When Ba2HfO4 (I4/mmm, #139) is calculated with HSE06, with r²SCAN's spin-orbit correction, the theoretical energy gap of the photodiode's absorbing layer is 4.85 eV.
We ran DFT-r2SCAN on CuBeGaSe3 (Cc, #9) and found that its density is 5.21 g/cm^3, its formation energy ΔE_cp relative to the most competing phases is 26 meV atom⁻¹ and its energy of cohesion is 3.69 eV atom⁻¹.
We ran DFT-r2SCAN on Ba2OTe (P4/nmm, #129) and found that its ΔE_f is -2.25 eV atom⁻¹.
We ran DFT-r2SCAN on ScGa (Cmcm) and found that its energy width of the hyperbolic regime is 0.00 eV, its chroma √(a*² + b*²) is 8, its CIELAB L* is 74, its a* value is 3, its b* value is 7 and its minimum plasma energy over polarizations is 2.90 eV.